Simulation summary

PBE+D3 run on tetragonal SiS2 (I-42d) (remark: doubtful: it includes the strain energy of another functional's geometry) finished: energy relative to the Ibam structure = 14.80 meV/atom
rev-vdW-DF2 run on SiSe2 (silicon(IV) selenide) (P-3m1) finished: energy relative to the Ibam structure = 49.14 meV/atom